DFT results

Formula & Case & Theory & Remark & Stable charge across the gap of In0.5Ga0.5As [e] \\
\hline
O-vacancy–2F complex near the interface of an Al$_{2}$O$_{3}$ overlayer on In$_{0.5}$Ga$_{0.5}$As(110) & at a depth of 0.3 Å in a-Al$_{2}$O$_{3}$ from interface 1, its boundary with the upper In$_{0.5}$Ga$_{0.5}$As(110) surface & r²SCAN & one site in one model; shallow levels aren't counted & 0.00 \\